Relaxed structures from a DFT study of EtOH adsorbed on fluorinated rutile GeO2(110), with 5.6 terminal F and 5.6 bridging F per nm²

They can include metastable forms and reference structures, such as a clean host or a free molecule. Learned potentials proposed many of the starting structures, and made any amorphous part.

A slab (C2F24Ge48H6O85), relaxed in r2SCAN+rVV10 with the first 78 atoms held:
165
Lattice="10.6193 0 0 3.3333 10.0826 0 0 0 34" pbc="T T F"
F 0.001 0 5
F 2.326 1.68 5
F 4.652 3.361 5
F 6.977 5.042 5
F 9.302 6.722 5
F 11.627 8.402 5
F 6.473 0.841 5.663
F 8.798 2.521 5.663
F 11.123 4.201 5.662
F 2.83 5.882 5.662
F 5.155 7.562 5.662
F 7.481 9.243 5.663
Ge 0 0.001 6.717
Ge 2.326 1.681 6.717
Ge 4.651 3.361 6.717
Ge 6.977 5.042 6.717
Ge 9.302 6.722 6.717
Ge 11.627 8.403 6.717
O 8.725 0.173 6.83
O 4.22 1.508 6.831
O 11.05 1.853 6.83
O 6.546 3.189 6.831
O 2.756 3.534 6.83
O 8.871 4.869 6.831
O 5.082 5.214 6.83
O 11.197 6.55 6.83
O 7.407 6.895 6.83
O 2.903 8.23 6.83
O 9.733 8.575 6.83
O 5.228 9.91 6.83
Ge 5.31 0.001 6.934
Ge 7.635 1.681 6.933
Ge 9.961 3.361 6.933
Ge 1.667 5.042 6.933
Ge 3.992 6.722 6.933
Ge 6.318 8.403 6.933
O 6.473 0.841 8.081
O 8.798 2.521 8.082
O 11.123 4.201 8.081
O 2.829 5.882 8.081
O 5.155 7.562 8.081
O 7.48 9.243 8.081
O 0.001 0 8.687
O 2.326 1.681 8.687
O 4.651 3.361 8.687
O 6.977 5.042 8.687
O 9.302 6.722 8.687
O 11.628 8.402 8.687
Ge 1.163 0.841 9.883
Ge 3.489 2.521 9.883
Ge 5.814 4.201 9.883
Ge 8.139 5.882 9.883
Ge 10.465 7.562 9.883
Ge 12.79 9.243 9.883
O 8.341 0.704 9.957
Ge 6.473 0.841 10.008
O 4.604 0.977 9.957
O 10.666 2.385 9.957
Ge 8.798 2.521 10.009
O 6.93 2.657 9.957
O 2.373 4.065 9.957
Ge 11.123 4.201 10.009
O 9.255 4.338 9.958
O 4.698 5.745 9.957
Ge 2.83 5.882 10.008
O 11.581 6.018 9.957
O 7.023 7.426 9.957
Ge 5.155 7.562 10.008
O 3.287 7.699 9.958
O 9.349 9.106 9.957
Ge 7.481 9.243 10.008
O 5.612 9.379 9.957
O 0 0.001 11.112
O 2.326 1.681 11.112
O 4.651 3.361 11.112
O 6.976 5.042 11.112
O 9.302 6.722 11.112
O 11.627 8.403 11.112
O 6.472 0.841 11.885
O 8.798 2.521 11.886
O 11.123 4.202 11.885
O 2.828 5.883 11.885
O 5.154 7.564 11.885
O 7.48 9.244 11.884
Ge 0 0.001 12.987
O 8.751 0.137 13.04
O 4.194 1.546 13.043
Ge 2.325 1.681 12.986
O 11.076 1.817 13.039
O 6.52 3.225 13.038
Ge 4.652 3.363 12.991
O 2.783 3.498 13.04
O 8.844 4.906 13.042
Ge 6.975 5.041 12.992
O 5.107 5.18 13.036
O 11.17 6.586 13.041
Ge 9.301 6.722 12.987
O 7.433 6.858 13.039
O 2.876 8.267 13.041
Ge 11.627 8.403 12.987
O 9.759 8.539 13.039
O 5.202 9.947 13.04
Ge 5.31 0.001 13.113
Ge 7.635 1.682 13.112
Ge 9.96 3.362 13.114
Ge 1.666 5.041 13.111
Ge 3.992 6.722 13.109
Ge 6.319 8.403 13.111
O 6.473 0.841 14.309
O 8.797 2.521 14.31
O 11.125 4.201 14.308
O 2.831 5.881 14.308
O 5.155 7.561 14.308
O 7.48 9.241 14.308
O 10.618 0.003 14.914
O 2.323 1.683 14.913
O 4.655 3.371 14.917
O 6.968 5.043 14.917
O 9.299 6.724 14.914
O 11.626 8.404 14.914
Ge 1.161 0.843 16.062
Ge 3.49 2.521 16.052
Ge 5.813 4.206 16.089
Ge 8.138 5.881 16.058
Ge 10.462 7.564 16.061
Ge 12.787 9.246 16.059
O 8.365 0.67 16.168
O 4.578 1.008 16.158
O 10.693 2.349 16.169
O 6.902 2.696 16.175
O 2.397 4.035 16.17
O 9.235 4.373 16.161
O 4.721 5.713 16.184
O 11.553 6.057 16.164
O 7.044 7.394 16.171
O 3.26 7.737 16.161
O 9.374 9.07 16.168
O 5.583 9.417 16.166
Ge 6.47 0.842 16.275
Ge 8.797 2.524 16.28
Ge 11.123 4.202 16.277
Ge 2.825 5.885 16.269
Ge 5.154 7.567 16.268
Ge 7.48 9.244 16.276
F 2.325 1.68 17.33
F 4.632 3.335 17.325
F 7.006 5.051 17.325
F 9.303 6.724 17.331
F 11.63 8.404 17.333
F 13.95 10.082 17.334
F 6.469 0.836 17.994
F 8.802 2.52 17.998
F 11.129 4.205 17.996
F 2.814 5.911 17.995
F 5.135 7.579 17.997
F 7.474 9.249 17.995
H 4.829 5.848 19.185
O 5.275 5.019 19.394
H 5.371 2.382 19.699
H 3.473 4.038 19.732
C 4.423 4.245 20.239
C 5.142 2.966 20.592
H 6.081 3.185 21.101
H 4.191 4.816 21.147
H 4.524 2.354 21.25

A slab (C2F24Ge48H6O85), relaxed in r2SCAN+rVV10 with the first 78 atoms held:
165
Lattice="10.6193 0 0 3.3333 10.0826 0 0 0 34" pbc="T T F"
F 0.001 0 5
F 2.326 1.68 5
F 4.652 3.361 5
F 6.977 5.042 5
F 9.302 6.722 5
F 11.627 8.402 5
F 6.473 0.841 5.663
F 8.798 2.521 5.663
F 11.123 4.201 5.662
F 2.83 5.882 5.662
F 5.155 7.562 5.662
F 7.481 9.243 5.663
Ge 0 0.001 6.717
Ge 2.326 1.681 6.717
Ge 4.651 3.361 6.717
Ge 6.977 5.042 6.717
Ge 9.302 6.722 6.717
Ge 11.627 8.403 6.717
O 8.725 0.173 6.83
O 4.22 1.508 6.831
O 11.05 1.853 6.83
O 6.546 3.189 6.831
O 2.756 3.534 6.83
O 8.871 4.869 6.831
O 5.082 5.214 6.83
O 11.197 6.55 6.83
O 7.407 6.895 6.83
O 2.903 8.23 6.83
O 9.733 8.575 6.83
O 5.228 9.91 6.83
Ge 5.31 0.001 6.934
Ge 7.635 1.681 6.933
Ge 9.961 3.361 6.933
Ge 1.667 5.042 6.933
Ge 3.992 6.722 6.933
Ge 6.318 8.403 6.933
O 6.473 0.841 8.081
O 8.798 2.521 8.082
O 11.123 4.201 8.081
O 2.829 5.882 8.081
O 5.155 7.562 8.081
O 7.48 9.243 8.081
O 0.001 0 8.687
O 2.326 1.681 8.687
O 4.651 3.361 8.687
O 6.977 5.042 8.687
O 9.302 6.722 8.687
O 11.628 8.402 8.687
Ge 1.163 0.841 9.883
Ge 3.489 2.521 9.883
Ge 5.814 4.201 9.883
Ge 8.139 5.882 9.883
Ge 10.465 7.562 9.883
Ge 12.79 9.243 9.883
O 8.341 0.704 9.957
Ge 6.473 0.841 10.008
O 4.604 0.977 9.957
O 10.666 2.385 9.957
Ge 8.798 2.521 10.009
O 6.93 2.657 9.957
O 2.373 4.065 9.957
Ge 11.123 4.201 10.009
O 9.255 4.338 9.958
O 4.698 5.745 9.957
Ge 2.83 5.882 10.008
O 11.581 6.018 9.957
O 7.023 7.426 9.957
Ge 5.155 7.562 10.008
O 3.287 7.699 9.958
O 9.349 9.106 9.957
Ge 7.481 9.243 10.008
O 5.612 9.379 9.957
O 0 0.001 11.112
O 2.326 1.681 11.112
O 4.651 3.361 11.112
O 6.976 5.042 11.112
O 9.302 6.722 11.112
O 11.627 8.403 11.112
O 6.473 0.84 11.884
O 8.798 2.519 11.885
O 11.125 4.2 11.885
O 2.831 5.881 11.884
O 5.155 7.562 11.885
O 7.481 9.243 11.885
Ge 0 0 12.987
O 8.751 0.136 13.041
O 4.194 1.544 13.039
Ge 2.326 1.68 12.987
O 11.077 1.817 13.041
O 6.52 3.225 13.04
Ge 4.652 3.361 12.986
O 2.783 3.497 13.041
O 8.846 4.904 13.036
Ge 6.979 5.042 12.991
O 5.109 5.177 13.043
O 11.17 6.585 13.039
Ge 9.301 6.721 12.991
O 7.434 6.858 13.038
O 2.877 8.266 13.039
Ge 11.627 8.402 12.987
O 9.759 8.538 13.042
O 5.202 9.947 13.039
Ge 5.31 -0.001 13.113
Ge 7.634 1.68 13.111
Ge 9.961 3.361 13.11
Ge 1.668 5.042 13.111
Ge 3.993 6.721 13.112
Ge 6.319 8.402 13.112
O 6.472 0.842 14.308
O 8.798 2.523 14.308
O 11.122 4.202 14.308
O 2.828 5.882 14.308
O 5.156 7.563 14.309
O 7.48 9.242 14.31
O 2.328 1.678 14.914
O 4.652 3.358 14.913
O 6.987 5.042 14.916
O 9.3 6.714 14.917
O 11.629 8.398 14.914
O 3.334 10.081 14.914
Ge 1.165 0.837 16.059
Ge 3.49 2.518 16.062
Ge 5.814 4.202 16.052
Ge 8.143 5.88 16.089
Ge 10.463 7.562 16.058
Ge 12.79 9.24 16.061
O 8.369 0.665 16.164
O 4.578 1.014 16.169
O 10.694 2.347 16.161
O 6.909 2.69 16.17
O 2.399 4.025 16.166
O 9.232 4.37 16.184
O 4.719 5.71 16.158
O 11.557 6.048 16.171
O 7.051 7.387 16.175
O 3.26 7.734 16.168
O 9.375 9.076 16.161
O 5.587 9.412 16.167
Ge 6.473 0.84 16.276
Ge 8.799 2.516 16.269
Ge 11.127 4.199 16.268
Ge 2.83 5.881 16.276
Ge 5.155 7.56 16.275
Ge 7.483 9.241 16.28
F 0.002 0.002 17.333
F 2.323 1.678 17.334
F 4.65 3.361 17.33
F 6.945 5.031 17.324
F 9.32 6.746 17.325
F 11.629 8.403 17.331
F 6.477 0.844 17.996
F 8.821 2.496 17.994
F 11.132 4.178 17.997
F 2.834 5.874 17.995
F 5.149 7.56 17.994
F 7.481 9.247 17.997
H 9.389 4.433 19.186
O 8.734 5.109 19.394
H 7.251 3.687 19.713
H 6.247 5.997 19.684
C 7.732 4.528 20.229
C 6.727 5.597 20.579
H 8.198 4.129 21.138
H 7.215 6.424 21.097
H 5.952 5.19 21.229

A slab (C2F24Ge48H6O85), relaxed in r2SCAN+rVV10 with the first 78 atoms held:
165
Lattice="10.6193 0 0 3.3333 10.0826 0 0 0 34" pbc="T T F"
F 0.001 0 5
F 2.326 1.68 5
F 4.652 3.361 5
F 6.977 5.042 5
F 9.302 6.722 5
F 11.627 8.402 5
F 6.473 0.841 5.663
F 8.798 2.521 5.663
F 11.123 4.201 5.662
F 2.83 5.882 5.662
F 5.155 7.562 5.662
F 7.481 9.243 5.663
Ge 0 0.001 6.717
Ge 2.326 1.681 6.717
Ge 4.651 3.361 6.717
Ge 6.977 5.042 6.717
Ge 9.302 6.722 6.717
Ge 11.627 8.403 6.717
O 8.725 0.173 6.83
O 4.22 1.508 6.831
O 11.05 1.853 6.83
O 6.546 3.189 6.831
O 2.756 3.534 6.83
O 8.871 4.869 6.831
O 5.082 5.214 6.83
O 11.197 6.55 6.83
O 7.407 6.895 6.83
O 2.903 8.23 6.83
O 9.733 8.575 6.83
O 5.228 9.91 6.83
Ge 5.31 0.001 6.934
Ge 7.635 1.681 6.933
Ge 9.961 3.361 6.933
Ge 1.667 5.042 6.933
Ge 3.992 6.722 6.933
Ge 6.318 8.403 6.933
O 6.473 0.841 8.081
O 8.798 2.521 8.082
O 11.123 4.201 8.081
O 2.829 5.882 8.081
O 5.155 7.562 8.081
O 7.48 9.243 8.081
O 0.001 0 8.687
O 2.326 1.681 8.687
O 4.651 3.361 8.687
O 6.977 5.042 8.687
O 9.302 6.722 8.687
O 11.628 8.402 8.687
Ge 1.163 0.841 9.883
Ge 3.489 2.521 9.883
Ge 5.814 4.201 9.883
Ge 8.139 5.882 9.883
Ge 10.465 7.562 9.883
Ge 12.79 9.243 9.883
O 8.341 0.704 9.957
Ge 6.473 0.841 10.008
O 4.604 0.977 9.957
O 10.666 2.385 9.957
Ge 8.798 2.521 10.009
O 6.93 2.657 9.957
O 2.373 4.065 9.957
Ge 11.123 4.201 10.009
O 9.255 4.338 9.958
O 4.698 5.745 9.957
Ge 2.83 5.882 10.008
O 11.581 6.018 9.957
O 7.023 7.426 9.957
Ge 5.155 7.562 10.008
O 3.287 7.699 9.958
O 9.349 9.106 9.957
Ge 7.481 9.243 10.008
O 5.612 9.379 9.957
O 0 0.001 11.112
O 2.326 1.681 11.112
O 4.651 3.361 11.112
O 6.976 5.042 11.112
O 9.302 6.722 11.112
O 11.627 8.403 11.112
O 6.472 0.841 11.886
O 8.798 2.521 11.887
O 11.123 4.201 11.887
O 2.829 5.882 11.886
O 5.155 7.563 11.886
O 7.481 9.243 11.886
Ge 0 0.001 12.987
O 8.751 0.137 13.041
O 4.194 1.545 13.042
Ge 2.325 1.681 12.987
O 11.076 1.817 13.041
O 6.519 3.225 13.042
Ge 4.651 3.361 12.987
O 2.782 3.498 13.041
O 8.845 4.906 13.042
Ge 6.976 5.042 12.986
O 5.107 5.178 13.041
O 11.171 6.586 13.042
Ge 9.302 6.723 12.987
O 7.434 6.859 13.041
O 2.877 8.266 13.042
Ge 11.627 8.403 12.987
O 9.759 8.539 13.041
O 5.202 9.947 13.042
Ge 5.31 0.001 13.114
Ge 7.635 1.681 13.113
Ge 9.96 3.361 13.114
Ge 1.666 5.041 13.111
Ge 3.993 6.723 13.109
Ge 6.319 8.403 13.112
O 6.472 0.84 14.312
O 8.798 2.521 14.311
O 11.124 4.201 14.311
O 2.83 5.881 14.309
O 5.155 7.561 14.31
O 7.48 9.242 14.312
O 0 0.001 14.916
O 2.324 1.682 14.917
O 4.649 3.362 14.916
O 6.975 5.044 14.914
O 9.302 6.725 14.916
O 11.627 8.404 14.916
Ge 1.161 0.842 16.064
Ge 3.487 2.521 16.064
Ge 5.814 4.2 16.06
Ge 8.14 5.882 16.06
Ge 10.464 7.564 16.064
Ge 12.788 9.245 16.062
O 8.366 0.67 16.17
O 4.577 1.013 16.169
O 10.692 2.349 16.171
O 6.902 2.695 16.167
O 2.399 4.032 16.173
O 9.229 4.375 16.165
O 4.723 5.709 16.173
O 11.556 6.056 16.169
O 7.046 7.39 16.174
O 3.26 7.735 16.166
O 9.374 9.071 16.171
O 5.584 9.414 16.172
Ge 6.472 0.842 16.279
Ge 8.797 2.522 16.278
Ge 11.122 4.202 16.279
Ge 2.828 5.883 16.266
Ge 5.154 7.564 16.269
Ge 7.48 9.243 16.28
F 2.324 1.681 17.336
F 4.65 3.362 17.337
F 6.981 5.041 17.331
F 9.303 6.722 17.334
F 11.629 8.403 17.335
F 13.951 10.081 17.336
F 6.47 0.846 17.997
F 8.793 2.528 17.996
F 11.122 4.207 17.996
F 2.833 5.893 17.994
F 5.138 7.556 17.997
F 7.477 9.239 17.998
H 5.594 4.584 19.525
H 4.076 6.301 19.671
H 6.373 6.133 19.887
C 5.677 5.381 20.285
O 4.407 5.962 20.511
H 7.165 4.347 21.435
C 6.188 4.808 21.582
H 5.5 4.052 21.962
H 6.282 5.594 22.331

A slab (C2F24Ge48H6O85), relaxed in r2SCAN+rVV10 with the first 78 atoms held:
165
Lattice="10.6193 0 0 3.3333 10.0826 0 0 0 34" pbc="T T F"
F 0.001 0 5
F 2.326 1.68 5
F 4.652 3.361 5
F 6.977 5.042 5
F 9.302 6.722 5
F 11.627 8.402 5
F 6.473 0.841 5.663
F 8.798 2.521 5.663
F 11.123 4.201 5.662
F 2.83 5.882 5.662
F 5.155 7.562 5.662
F 7.481 9.243 5.663
Ge 0 0.001 6.717
Ge 2.326 1.681 6.717
Ge 4.651 3.361 6.717
Ge 6.977 5.042 6.717
Ge 9.302 6.722 6.717
Ge 11.627 8.403 6.717
O 8.725 0.173 6.83
O 4.22 1.508 6.831
O 11.05 1.853 6.83
O 6.546 3.189 6.831
O 2.756 3.534 6.83
O 8.871 4.869 6.831
O 5.082 5.214 6.83
O 11.197 6.55 6.83
O 7.407 6.895 6.83
O 2.903 8.23 6.83
O 9.733 8.575 6.83
O 5.228 9.91 6.83
Ge 5.31 0.001 6.934
Ge 7.635 1.681 6.933
Ge 9.961 3.361 6.933
Ge 1.667 5.042 6.933
Ge 3.992 6.722 6.933
Ge 6.318 8.403 6.933
O 6.473 0.841 8.081
O 8.798 2.521 8.082
O 11.123 4.201 8.081
O 2.829 5.882 8.081
O 5.155 7.562 8.081
O 7.48 9.243 8.081
O 0.001 0 8.687
O 2.326 1.681 8.687
O 4.651 3.361 8.687
O 6.977 5.042 8.687
O 9.302 6.722 8.687
O 11.628 8.402 8.687
Ge 1.163 0.841 9.883
Ge 3.489 2.521 9.883
Ge 5.814 4.201 9.883
Ge 8.139 5.882 9.883
Ge 10.465 7.562 9.883
Ge 12.79 9.243 9.883
O 8.341 0.704 9.957
Ge 6.473 0.841 10.008
O 4.604 0.977 9.957
O 10.666 2.385 9.957
Ge 8.798 2.521 10.009
O 6.93 2.657 9.957
O 2.373 4.065 9.957
Ge 11.123 4.201 10.009
O 9.255 4.338 9.958
O 4.698 5.745 9.957
Ge 2.83 5.882 10.008
O 11.581 6.018 9.957
O 7.023 7.426 9.957
Ge 5.155 7.562 10.008
O 3.287 7.699 9.958
O 9.349 9.106 9.957
Ge 7.481 9.243 10.008
O 5.612 9.379 9.957
O 0 0.001 11.112
O 2.326 1.681 11.112
O 4.651 3.361 11.112
O 6.976 5.042 11.112
O 9.302 6.722 11.112
O 11.627 8.403 11.112
O 6.473 0.84 11.886
O 8.798 2.52 11.886
O 11.124 4.201 11.886
O 2.831 5.882 11.886
O 5.156 7.562 11.886
O 7.481 9.242 11.886
Ge 0.001 0 12.987
O 8.752 0.137 13.042
O 4.194 1.544 13.041
Ge 2.326 1.68 12.987
O 11.077 1.817 13.042
O 6.52 3.224 13.04
Ge 4.651 3.361 12.988
O 2.783 3.497 13.042
O 8.845 4.904 13.04
Ge 6.976 5.041 12.987
O 5.108 5.177 13.042
O 11.171 6.585 13.04
Ge 9.303 6.722 12.986
O 7.434 6.857 13.042
O 2.877 8.266 13.04
Ge 11.628 8.402 12.987
O 9.76 8.539 13.042
O 5.202 9.947 13.041
Ge 5.31 0 13.113
Ge 7.635 1.68 13.114
Ge 9.96 3.36 13.11
Ge 1.669 5.043 13.11
Ge 3.993 6.722 13.114
Ge 6.318 8.402 13.113
O 6.473 0.841 14.312
O 8.798 2.522 14.311
O 11.123 4.202 14.308
O 2.828 5.882 14.311
O 5.155 7.563 14.311
O 7.481 9.243 14.31
O 2.327 1.68 14.916
O 4.652 3.359 14.917
O 6.978 5.038 14.915
O 9.305 6.72 14.913
O 11.63 8.4 14.916
O 3.335 10.081 14.917
Ge 1.165 0.838 16.062
Ge 3.49 2.518 16.063
Ge 5.814 4.2 16.065
Ge 8.139 5.882 16.057
Ge 10.465 7.563 16.061
Ge 12.792 9.242 16.065
O 8.369 0.669 16.171
O 4.579 1.011 16.172
O 10.694 2.349 16.168
O 6.905 2.692 16.173
O 2.398 4.027 16.169
O 9.233 4.374 16.173
O 4.724 5.708 16.169
O 11.553 6.051 16.176
O 7.049 7.388 16.164
O 3.261 7.733 16.172
O 9.377 9.07 16.165
O 5.588 9.414 16.171
Ge 6.474 0.839 16.28
Ge 8.799 2.52 16.278
Ge 11.125 4.199 16.262
Ge 2.831 5.881 16.278
Ge 5.156 7.561 16.279
Ge 7.482 9.241 16.278
F 0.003 0.002 17.336
F 2.325 1.681 17.336
F 4.649 3.36 17.336
F 6.978 5.041 17.335
F 9.297 6.725 17.328
F 11.629 8.403 17.336
F 6.477 0.835 17.998
F 8.81 2.53 17.999
F 11.131 4.188 17.994
F 2.825 5.877 17.998
F 5.159 7.558 17.997
F 7.488 9.233 17.996
H 11.134 6.367 19.354
H 8.772 5.46 19.458
H 10.412 3.978 19.903
H 9.963 7.593 19.901
C 10.445 6.644 20.154
C 9.396 5.56 20.359
O 9.967 4.31 20.692
H 11.026 6.783 21.066
H 8.736 5.82 21.188
